DFT results

We ran MACE-MPA-0 (machine-learned potential) on Pt<sub>2</sub>Zr<sub>2</sub>Te<sub>2</sub>SSe<sub>5</sub> [Pm, monoclinic] (remark: doubtful: it includes the strain energy of another functional's geometry) and found that its alloy formation enthalpy from the Pm parent compounds Zr<sub>2</sub>Pt<sub>2</sub>S<sub>3</sub>Se<sub>5</sub> and Zr<sub>2</sub>Pt<sub>2</sub>Te<sub>3</sub>Se<sub>5</sub> is 27.45 meV/atom.